Computed values

pristine molybdenum (110) substrate, Ti atom (in ClTi; bonded to Cl, and to 4 Mo of the surface) of the adsorbed product of the step TiCl2* → TiCl* + Cl* (earlier: TiCl4 dissociates at its bond to Cl, then the fragment gives Cl to the face), at a coverage of 0.89/nm² | PBEsol ΔSCF on r2SCAN+rVV10 geometries (remark: its lab check passed, but had no case like this; its calibration, in a metal, may not carry over; the product may have lower forms; less sure for a transition metal in a compound) | Fermi-referenced Ti 2p3/2 XPS binding energy calibrated to a single measured peak: 453.87 eV
β-Ga2O3 (C2/m) with Zr on 8.33% of the Ga sites (3.2×10²¹ cm⁻³), periodic array of neutral dopants, site beside 6 O, at the undoped r2SCAN lattice, no spin-orbit coupling | r2SCAN meta-GGA (remark: not checked against measurements) | Fermi level referenced to the CBM in the charged, jellium-compensated undoped cell with as many conduction electrons: 1.909 eV
hydrogen interstitial defect in a-In-Ga-O, In/Ga = 1/1, per-site values, averaged | HSE06 (relaxed in HSE06) (remark: a learned potential made the glass; not checked against measurements; only 9 of 32 sites gave a value; in r2SCAN it would probably ionise first at some sites; a larger cell would probably lower r2SCAN's barrier at some sites) | smallest single-jump barrier for metal-bonded H to form a hydroxyl group, charge state -1: 1.14 eV
amorphous indium-gallium oxide (2:1 In:Ga), O atom (bonded to 2 In and 1 Ga; 3.04 Å from the defect) at an O vacancy (charge +2; the missing O was bonded to 3 In and 1 Ga; nearest metals In at 2.1 Å, Ga at 2.1 Å, In at 2.4 Å, In at 2.7 Å and Ga at 3.1 Å) | HSE06 on r2SCAN geometries (remark: such values missed their lab check; a learned potential made the glass) | ¹⁷O quadrupolar coupling constant C_Q: 4.60 MHz
low-density a-InGaZnO4 model with ρ = 5.24 g·cm⁻³, Zn atom (bonded to 4 O; 2.41 Å from the defect) at interstitial H (charge -1; as a hydroxyl; nearest metals Zn at 2.4 Å, Zn at 2.4 Å, Ga at 2.6 Å, In at 2.9 Å and In at 3.5 Å) | r2SCAN meta-GGA (remark: such values missed their lab check; a learned potential made the glass; it may ionize in a larger cell; metals trap two of the electrons, and in HSE06 such forms are almost never as stable as charge +1) | ⁶⁷Zn NQCC (C_Q): 34.1 MHz | quadrupolar asymmetry: 0.53
TiCl4 on clean RuO2(110), non-dissociative adsorption, θ = 0.85 nm⁻² | vdW-DF2 (remark: at best metastable, as a reacted form is lower in r2SCAN+rVV10) | length of the shortest adsorbate-to-surface Cl-Ru bond: 2.69 Å
4H-SiC in P63mc, C on Si's site next to P on Si's site, 4H polytype, charge +1, C1 symmetry, local vibrational mode: the 3rd highest of 7, mostly of atoms other than the defect's C and P, in a phonon gap | RPBE at r2SCAN's lattice (remark: its lab check passed, but had no case like this) | wave number within the harmonic approximation: 706 cm-1
the gas-phase dissociative electron attachment e⁻ + La(OH)2 → La(OH)⁻ + OH | r2SCAN-D4//ωB97X-D3(BJ) (remark: not checked against measurements) | thermodynamic energy threshold E_thr at 0 K: 4.63 eV
adsorbed layer of CN on Si-terminated CoSi2(111), surface cell area 1.12 nm² | RPBE//rev-vdW-DF2 (remark: not checked against measurements; the surface itself rearranges; at best metastable in rev-vdW-DF2; lies above a mixture of thinner and denser layers in rev-vdW-DF2) | average formation energy ΔE_form per adsorbed species at 12.6 adsorbates/nm², with gaseous CH4, NH3 and H2 as references: 3.72 eV
gaseous GaMe(hfac), name: (hexafluoroacetylacetonato)(methyl)gallium | ωB97M-V without VV10//ωB97X-D3(BJ) (remark: not checked against measurements) | isotropic static electronic polarizability: 16.5 Å^3
am-Al2O3 with a surface OH concentration of 7.2 per nm², surface Al atom (bonded to 4 O, and to Si of the adsorbate; 1.4 Å below the adsorbate-free surface's top heavy atom) beside reacted SiH2 (turned into H3OSi (with OH from the slab, on Al)), at a coverage of 0.90/nm² | r2SCAN on r2SCAN+rVV10 geometries (remark: one small patch, and a learned potential made the glass; the surface is metastable, as it has a lower form; other products may be lower) | Bader atomic charge q(Al) in the electronic ground state: 2.36 e | q_Bader(Al) with the core hole (hole charge included): 2.01 e
substrate-free HfO2 film 4 cation layers thick, cut parallel to the (010) plane of the non-polar Pbcn crystal, hkl relative to a 4.9 Å × 5.7 Å × 5.2 Å cell, unpassivated | one-shot HSE06 on r2SCAN+rVV10 orbitals and geometries (remark: not checked against measurements; the k-mesh can miss a band edge) | ionisation energy I (mean of top and bottom faces): 8.09 eV | mean of the top- and bottom-surface EAs: 2.23 eV | theoretical energy band gap (counting any surface states): 5.9 eV
wurtzite indium mononitride in #186, lanthanum atom occupying an indium lattice site | r2SCAN meta-GGA | Bader charge on La for defect charge state q = 0: 1.87 e
aqueous-phase reaction of HF and CH3COOH with the silicon cluster model Si(SiH3)F2-SiH3 that breaks the Si–Si bond, reactants plus 3 explicit H2O, preformed etchant complex conc. 1 M, associative mechanism, alt. to lowest path found | LC-ωPBE-D3(BJ)/SMD//B3LYP-D4 (remark: this method missed its lab check) | Gibbs energy of activation at 25 °C taken as the largest increase from the reactants or any preceding minimum: 92.2 kJ mol⁻¹
aqueous cleavage of the Si-P bond of SiH2(OH)-PH2 (a cluster model of phosphorus-doped silicon) by HF, 3 additional explicit water molecules, 1 M etchant, associative pathway, not the lowest path found | PBE0-D3(BJ)/SMD//B3LYP-D4 (remark: this method missed its lab check) | Gibbs energy of activation at 25 °C taken as the largest increase from the reactants or any preceding minimum: 58.0 kJ mol⁻¹
Co in P63/mmc, free-standing 0.98 nm diameter [2-1-10] nanowire, 18 atoms per repeat | DFT (PBEsol) | average bond length change upon relaxation from the ideal cut: -1.4 % | maximum wire width measured from nucleus to nucleus: 8.7 Å